First-principles data

According to rVV10, monoclinic TaMnCrS6 (space group Cm) (remark: doubtful: the cell and its end members may not have kept one structure) has a formation energy referenced to the C2/m phases of TaMn2S6 and TaCr2S6 of -16.71 meV/atom.